First-principles data

- Rh₄Ni₅ (I4/mmm): SevenNet-0 (machine-learned potential) formation enthalpy 0.06 eV/atom
- La₂Cd₃Ga₂ (C2/m): BEEF-vdW (remark: doubtful: it includes the strain energy of another functional's geometry) formation enthalpy -0.40 eV/atom
- ZrGeO4 (I41/a): LDA (remark: doubtful: it includes the strain energy of another functional's geometry) formation enthalpy -2.95 eV/atom
- BaBiSbB₂O₇ (R3): HSE06 formation enthalpy -2.14 eV/atom
- Ru₄Cu₃Al₇ (P4/mmm): PET-OMat-S (machine-learned potential) formation enthalpy -0.54 eV/atom
- TaNbMoP₃ (Amm2): OFR2 (remark: doubtful: it includes the strain energy of another functional's geometry) formation enthalpy -0.89 eV/atom
- Zr₂GaSe₃S (C2/m): PET-OMat-S (machine-learned potential) formation enthalpy -1.17 eV/atom
- La₃ScO₆ (R3): MACE-MPA-0 (machine-learned potential) formation enthalpy -3.56 eV/atom